{"compound": "HfOsP", "space_group": "P31m", "system": "neutral P vacancy (next to 3 Hf and 6 Os), 27-atom cell, from the pure elements", "method": "MS2", "remark": "doubtful: it includes the strain energy of another functional's geometry", "defect formation enthalpy ΔHf [eV]": 1.19}